Computed values

CaF2 in Fm-3m, started as Immm by B3PW91 (remark: doubtful: it includes the strain energy of another functional's geometry) => total energy relative to the CaF₂-type structure -0.530 meV atom⁻¹